According to RPBE, Pd diffusion in bulk fcc Au (remark: the same calculation in r2SCAN missed its lab check) has an energy of the substitutional Pd above the most stable state of Pd there of 0.00 eV and an energy of the pair of substitutional Pd and a vacancy on Au sites above the most stable state of Pd there of 0.30 eV.